At the HSE06 level, the (110) surface plane of cubic IrNiSi (#216) (15.4 Å film) shows a calculated band-gap energy of 0.00 eV. According to r²SCAN, a (010)-cut slab of Hf2ZrIn3 (about 13 Å thick ({110} on the underlying tetragonal axes), with Sn for the outermost In) has a calculated band-gap energy of 0.00 eV. According to PBEsol, tetragonal Pd2OCl2 (#141) has a calculated band-gap energy of 0.72 eV. At the HSEsol+SOC level, a (100)-cut slab of NiAu5 (about 13 Å thick ({100} on the underlying tetragonal axes), with Cu for the outermost Au) shows a calculated band-gap energy of 0.00 eV. According to r²SCAN, orthorhombic In2GaP2Sb (#44) has a calculated band-gap energy of 0.72 eV. At the r²SCAN level, the (010) surface of Y3RhNi (P21/m) (7.9 Å film) shows a calculated band-gap energy of 0.00 eV. According to PBEsol+DMFT, orthorhombic LuNiAl2 (#63) has a calculated band-gap energy of 0.00 eV. At the r²SCAN level, the (11-20) surface of ScSnO2 (R-3m) (6.4 Å film) shows a calculated band-gap energy of 0.26 eV. At the HSE06 level, the (100) surface plane of orthorhombic CaPd2Sn (#33) (7.5 Å film) shows a calculated band-gap energy of 0.00 eV. At the HISS level, tetragonal La5Ag4Al (#123) shows a calculated band-gap energy of 0.00 eV. According to HSEsol, rhombohedral LaPd3RhHg (#160) has a calculated band-gap energy of 0.00 eV. According to PBEsol, the (010) surface of Al3As2Sb (Pmn21) (12.4 Å film) has a calculated band-gap energy of 0.64 eV. At the r²SCAN level, the (010) surface plane of orthorhombic ordered LaGa0.5Al2.5 (#38) (13.2 Å film) shows a calculated band-gap energy of 0.00 eV. At the mBEEF level, monoclinic Nb2CoRh (#12) shows a calculated band-gap energy of 0.00 eV. At the HSE06 level, the (010) surface plane of orthorhombic MgIn3Sn2 (#65) (7.1 Å film) shows a calculated band-gap energy of 0.00 eV. According to HISS, the (101) surface plane of α″-Fe8N (8.3 Å film) has a calculated band-gap energy of 0.00 eV. At the r²SCAN level, the (001) surface of ScFe4Si2 (P42/mnm) (5.6 Å film) shows a calculated band-gap energy of 0.00 eV. At the HSE06 level, the (110) surface plane of tetragonal Sc2TiAs3 (#139) (10.6 Å film) shows a calculated band-gap energy of 0.00 eV. According to PBEsol+D3(BJ)+SOC, NaLiInGaS4 (I-4) has a calculated band-gap energy of 2.50 eV. At the HSE06+D3 level, a 2D sheet of monoclinic Hf3Zr2S4Se6 (#8) (2 layers) shows a calculated band-gap energy of 1.35 eV. According to r²SCAN, monoclinic Cu2InSi (#11) has a calculated band-gap energy of 0.00 eV. At the HSE06 level, a (10-10)-cut slab of Cu5Al (about 8 Å thick ({11-20} on the underlying hexagonal axes), with Ru for the outermost Cu) shows a calculated band-gap energy of 0.00 eV. At the r2SCAN+SOC level, rhombohedral ordered Sn0.25Ge0.75 (#148) shows a calculated band-gap energy of 0.00 eV. According to rMS-RPBEl, the (100) surface of CaCoNiSi2 (I-4m2) (3.9 Å film) has a calculated band-gap energy of 0.00 eV.